DFT results

[r²SCAN+U] Be2V(PO4)2 (space group P21/c, No. 14) (remark: the magnetic order is undecided): largest site-resolved magnetic moment = 2.34 μ_B, volume magnetization μ_0M = 0.00 T, magnetic energy difference ΔE = E_other − E_FM (lowest-energy other order) = -1 meV per magnetic atom
[r2SCAN] Mo2CrSi2 (space group P4/mbm, No. 127): V/N = 14.0 Å^3/atom